Simulation summary

Formula; Space group; Case; experimental value; Theory; Remark; Surface energy [J/m2]
Mg19SbC2ON7S2; P63/mmc; (0001) surface; -; DFT-r2SCAN; -; 1.0
CsTl₃In₄Se₆; #12; (111) face; -; r²SCAN+rVV10; -; 0.4
Ca2(C2O4)(O2); C2/m; (010) surface; Ca2(C2O4)(O2) (R-3c): surface energy 0.23 J/m² (experimental); DFT-r2SCAN; -; 0.5
TaNiSn; #216; (211) face, ISPIN = 1; -; DFT-r2SCAN; -; 1.6
FeN; #136; (100) face; -; DFT-r2SCAN; -; 1.3
Mn₂Ni₃Ga; #164; (0001) face; -; DFT-r2SCAN; -; 1.7
TaOs₈C; #63; (110) face; -; DFT-r2SCAN; -; 3.5
Rb₂HgP; #166; (11-26) face; -; r²SCAN+rVV10; perhaps lowered by a distortion; 0.4
ZrTi₃CrMn₃Fe₄; #6; (112) face; -; DFT-r2SCAN; -; 2.2
Pm₃TlC; #221; (210) face; -; r²SCAN+rVV10; -; 1.4
InCr2W2O3F9; R32; (11-23) surface; -; DFT-r2SCAN; may be polar; 0.8
Ti2Mn3Al; P63/mmc; (20-23) surface; -; DFT-r2SCAN; -; 2.1
Ti₃Fe₃GaGe₂; #189; (11-20) face; -; DFT-r2SCAN; -; 2.2
SrMg₂Se₄; #71; (011) face; -; r²SCAN+rVV10; -; 0.6
MnFeCo; #164; (10-13) face; -; DFT-r2SCAN; -; 2.2
AlClF4; P21/c; (101) surface; -; DFT-r2SCAN; -; 0.2
Li₃GaBi₂; #72; (121) face; -; r²SCAN+rVV10; -; 0.4
TaNb₃Mn₈Sn₄; #221; (100) face; -; DFT-r2SCAN; -; 1.5
CaFe4As12; Im-3; (310) surface; -; DFT-r2SCAN; -; 1.1
CdCN₂; #166; (01-12) face; -; DFT-r2SCAN; -; 0.4
Al₃VO₇; #5; (201) face; -; DFT-r2SCAN; -; 1.3
Rb₂Pt₃TiI₆Cl₆; #2; (001) face; -; DFT-r2SCAN; -; 0.0
Mg₂SiO₄; #122; (110) face; -; DFT-r2SCAN; -; 1.2
CuMn₂S₃; #72; (211) face; -; DFT-r2SCAN; -; 0.6